Ag2ZnGeTe4 in I-4
functional: HSE06 with spin-orbit coupling where it matters, averaged at 300 K, over all directions
mean hole mass in HSE06: 0.33 mₑ